First-principles data

Crystal & System & Theory & Remark & Result \\
\hline
V_S–H complex near the a-HfO2/1L-MoS2 interface & 1.5 Å from interface 1 in monolayer MoS2 & HSE06+D3(BJ) & one site in one model; this method missed its lab check & isotropic Mo-95 hyperfine coupling constant of the atom with the largest spin density, charge state -2 59.7 MHz \\
Mo on Si's site near the interface of amorphous SiO2 on monolayer MoS2 & 6.9 Å into the amorphous SiO2 from interface 2, at a site bonded to 4 O & HSE06+D3(BJ) & one site in one model; this method missed its lab check & isotropic Mo-95 hyperfine coupling constant of the atom with the largest spin density, charge state -1 21.3 MHz \\